Mg14GaSb [Amm2]; DFT-r2SCAN; heat of formation -0.03 eV per atom
triclinic C₃H₅N₅O₆ [P-1, triclinic]; r²SCAN+rVV10; heat of formation -0.21 eV per atom
monoclinic Sr₃Ir₄Zn₂ [C2/m, monoclinic]; DFT-r2SCAN; heat of formation -0.32 eV per atom
tetragonal Cs₃ZnH₅ [I4/mcm, tetragonal]; DFT-r2SCAN; electron eff. mass (ab plane) 1.1 m0; m_e* along c 0.60 m0
CsBaNiCl6 [I-4m2]; r²SCAN+U+rVV10; volume 25.2 Å³/atom
triclinic C₁₀H₁₅Cl₂N₃Zn [P-1, triclinic]; r²SCAN+rVV10; C 2p orbital occupancy per atom 2.8; DOS-weighted average of E − E_VBM over occupied C 2p states -5.24 eV; Cl 3p orbital occupancy per atom 5.7; DOS-weighted average of E − E_VBM over occupied Cl 3p states -1.26 eV
orthorhombic SrAgGe₂ [Pnma, orthorhombic]; DFT-r2SCAN; lightness (L*) 70; CIELAB red-green coordinate a* 1; CIELAB b* -4; CIE 1976 a,b chroma 4
tetragonal MgNiRh₂N [P4/mmm, tetragonal]; DFT-r2SCAN; calculated band gap 0.00 eV
CaEuAl3O7 [P21]; DFT-r2SCAN; width of the fully spin-polarized energy window below the VBM 0.31 eV; opposite-spin conduction band edge above the CBM 3.91 eV
trigonal In₇Sn₂ [P-31m, trigonal]; DFT-r2SCAN; unscreened plasma energy of the conduction electrons 9.22 eV; plasmonic quality factor −ε_1/ε_2 at 633 nm 2.2; solar-weighted absorptance of an optically thick sample 11 %; luminous transmittance T_lum for a 10 nm thin film 13 %; avg. Im ε_inter for λ from 800 to 2500 nm 46
orthorhombic La₅RuSn₂ [Pbam, orthorhombic], Mössbauer hyperfine parameters of 119Sn; DFT-r2SCAN; isomeric shift of Sn referred to CaSnO₃ or SnO₂ 1.87 mm/s; quadrupole splitting ΔE_Q of Sn -0.49 mm/s; EFG V_zz (Sn) 5.84 ×10²¹ V/m²; η_Q(Sn) 0.11
monoclinic Fr₄BiBr [C2/c, monoclinic]; r²SCAN+rVV10; volume 55.1 Å³/atom
orthorhombic LaMgSi [Pnma, orthorhombic]; DFT-r2SCAN; avg. Im ε_inter for λ from 800 to 2500 nm 21
tetragonal Mg₃₀CrVO₃₂ [P4/mmm, tetragonal]; r²SCAN+U; average volume of magnesium atoms by Bader partitioning 4.5 Å³; average volume of chromium atoms by Bader partitioning 9.2 Å³; average volume of vanadium atoms by Bader partitioning 9.4 Å³; average volume of oxygen atoms by Bader partitioning 14.0 Å³
rhombohedral La₂BiS [R-3m, rhombohedral]; r²SCAN+rVV10; reflectance trough wavelength 720 nm; reflectivity at the bottom of the spectral dip 27 %
orthorhombic ScNbP [Pnma, orthorhombic]; DFT-r2SCAN; modulus of the niobium nuclear quadrupole coupling e²Qq/h 16.1 MHz; highest Nb NQR frequency 2.64 MHz; EFG V_zz (P) 2.18 ×10²¹ V/m²; η_Q(P) 0.15